formula, symmetry, theory, computed smallest direct gap [eV]
AsCaO6V, Cm, mBJ, 3.156
GeHfO6Sr2, Fm-3m, PBE+rVV10L, 4.571